DFT results

Formula & Case & Theory & Remark & Initial mean ICOHP of intact Si–C backbonds, surface Si later bonded to 1 added H [eV] & Final-state average ICOHP of the unbroken back bonds to C of surface Si atoms having 1 added H neighbors [eV] \\
\hline
H-passivated 4H-SiC(000$\bar{1}$), one H on each outermost C, after 4.1 H per nm² have been taken up & 0.98 nm² surface cell & r2SCAN+rVV10 & a rebuilt layer, which a real surface needn't reach; from a provisional projection; on the hexagonally stacked one of this polytype's two terraces & -7.27 & -7.03 \\